Simulation summary

Compound & Symmetry & Functional & Bulk modulus [GPa] \\
\hline
LiKSe & P4/nmm & PET-MAD-S 1.6 (machine-learned potential) & 25 \\
Ba2TeH2 & I4/mmm & DFT-PBEsol & 34 \\
InAlCdO4 & Imma & MACE-MPA-0 (machine-learned potential) & 142 \\
ordered LiBr0.5I0.5 & I-42d & DFT-PBEsol & 18 \\
InTlAg2S4 & I-4 & DFT-r2SCAN & 56 \\
HgZn5Te6 & P31m & MACE-MPA-0+D3(BJ) (machine-learned potential) & 51 \\
Hf3Ru2Ga & P4/mmm & DFT-r2SCAN & 170 \\
V3B2 & Cmcm & DFT-PBEsol & 231 \\
YCaAsS & R3m & DFT-HSE06 & 65 \\
Ni3Cu3Sc5Mg & Imm2 & PET-OMat-S (machine-learned potential) & 94 \\
In2Ti3Se6 & C2/m & MACE-MPA-0 (machine-learned potential) & 30 \\
SnAgAsTe3 & P2_1/m & DFT-PBEsol & 38 \\
Al3As2Sb & P6_3mc & MACE-MPA-0+D3(BJ) (machine-learned potential) & 78 \\
BaSrMgS2I2 & I4mm & DFT-HSE06 & 33 \\
Rb5KAsBi & P3m1 & MACE-MPA-0 (machine-learned potential) & 10 \\
InHgCuTe3 & Cm & PET-OMat-S (machine-learned potential) & 38 \\
Al4InAs3Sb2 & C2 & DFT-PBEsol & 61 \\
Al2CuSc3 & P4/mmm & DFT-PBEsol & 86 \\
Sc3Hf & Pmmn & MACE-MPA-0 (machine-learned potential) & 61 \\
Ga2Te4Se & C2/m & HSE06+D3(BJ) & 29 \\
PbSrSe2 & P4/mmm & DFT-PBEsol & 50 \\
ScHfAg & Pnma & MACE-MPA-0 (machine-learned potential) & 82 \\
Zn10Au3PdMg2 & Cm & PET-MAD-S 1.6 (machine-learned potential) & 82 \\
Al3PdCo2 & P4/mmm & SevenNet-l3i5 (machine-learned potential) & 188 \\
Ru3Nb3GeSi2 & P-62m & DFT-PBEsol & 243 \\
Mn4Rh3AuSb4 & P-43m & SevenNet-l3i5 (machine-learned potential) & 99 \\
In8AgCu3Au2 & P1 & MACE-MPA-0 (machine-learned potential) & 61 \\
Hg2Cd2S2SeTe & Amm2 & PET-OMat-S (machine-learned potential) & 43 \\
Nb5V3C3N5 & P3m1 & DFT-HSE06 & 328 \\
YLa2Mg & C2/m & MACE-MPA-0 (machine-learned potential) & 33 \\
ZnRu4V3 & R-3m & DFT-PBEsol & 266 \\
Pt2La3Ca & Pmc2_1 & PET-OMat-S (machine-learned potential) & 48 \\